Simulation summary

## TaV2Co3Sb3 (Imm2)
PBE results
maximum local moment m_max: 1.45 Bohr magnetons
μ_0M_s: 0.23 T
abs((N_↑ − N_↓)/(N_↑ + N_↓)) at E_F: 100 %
ferromagnetic stabilization energy relative to the lowest competing magnetic order: 36 meV per magnetic atom

## Ti3Fe3C (Fd-3m)
r2SCAN results
maximum local moment m_max: 2.53 Bohr magnetons
μ_0M_s: 0.59 T
abs((N_↑ − N_↓)/(N_↑ + N_↓)) at E_F: 22 %
ferromagnetic stabilization energy relative to the lowest competing magnetic order: 202 meV per magnetic atom

## monoclinic cesium chromium tribromide (C2/m)
r2SCAN+rVV10 results
maximum local moment m_max: 3.51 Bohr magnetons
μ_0M_s: 0.00 T

## Ba2MnSiO6 (C2/c)
r2SCAN+U results
remark: the magnetic order is undecided
maximum local moment m_max: 2.69 Bohr magnetons
μ_0M_s: 0.24 T
ferromagnetic stabilization energy relative to the lowest competing magnetic order: 0.0 meV per magnetic atom